compound & symmetry & theory & G$_{Hill}$ [GPa] & Hill-averaged Young's modulus [GPa] & C$_{11}$ [GPa] & C$_{12}$ [GPa] & C$_{13}$ [GPa] & C$_{33}$ [GPa] \\
\hline
Sr$_3$ZnIn$_2$ & P4/mmm & PET-OMat-S (machine-learned potential) & 17.45 & 43.11 & 43.09 & 13.55 & 22.51 & 42.40 \\